Simulation summary

compound & case & functional & remark & reactive adsorption energy from the gas (negative if exothermic) [eV] \\
\hline
AlEt3 adsorbed on bare GaN(10-10) & coverage 1.01 per nm², reacted: split into AlC2H5 (on Ga and N) and 2 × C2H5 (on Ga), 2 Al-C bonds opened & r2SCAN+rVV10 & not checked against measurements; counts from the monomer, though the vapour can be largely dimers; other products may be lower & -3.83 \\
HBr on sphalerite-type ZnS(110) with one H2S per top Zn, a third of which are split into SH and H & coverage 0.82 per nm², reacted: split into Br (on Zn) and H (on S), 1 Br-H bond opened & ωB97M-V//r2SCAN+rVV10 & not checked against measurements; other products may be lower & -0.72 \\
trisilylamine adsorbed on Si(100)-(2×1), with one F on each dimer atom & coverage 0.85 per nm², reacted: split into Si3NH8F (with F from the surface, unbound) and H (on Si), 1 Si-H bond opened & ωB97M-V//r2SCAN+rVV10 & not checked against measurements; other products may be lower & -1.29 \\
OH adsorbed on Co(0001) precovered with 1 ML H in fcc hollows & coverage 1.19 per nm², reacted: OH2 (with H from the surface, unbound) & vdW-DF2 & not checked against measurements; other products may be lower & -2.76 \\
MoCl5 adsorbed on bare θ-TaN(0001), ending in Ta & coverage 1.12 per nm², reacted: split into MoCl2 (on Ta) and 3 × Cl (on Ta), 3 Mo-Cl bonds opened & rev-vdW-DF2 & the same calculation in r2SCAN+rVV10 missed its lab check; the surface is metastable, as it has a lower form & -9.82 \\
MoCl5 + bare rutile TiO2(110) system & coverage 0.87 per nm², reacted: split into MoCl3 (on O and Ti) and 2 × Cl (on Ti), 2 Mo-Cl bonds opened & ωB97M-V//r2SCAN+rVV10 & not checked against measurements; depends on the slab's thickness; other products may be lower & -3.30 \\
Si2Cl6 adsorbed at the bare (110) facet of GaAs & coverage 0.74 per nm², reacted: split into Si2Cl5 (on As) and Cl (on Ga), 1 Si-Cl bond opened & r2SCAN+rVV10 & this method missed its lab check; other products may be lower & -1.43 \\
SiH2(NHtBu)2 adsorbed on bare β-Si3N4(0001) & coverage 0.67 per nm², reacted: split into SiC8H19N2 (on N and Si), H (on Si) and 2 × H (on N), 1 Si-H and 2 N-H bonds opened & HSE06-D3//r2SCAN+rVV10 & not checked against measurements; the surface is metastable, as it has a lower form; other products may be lower & -7.37 \\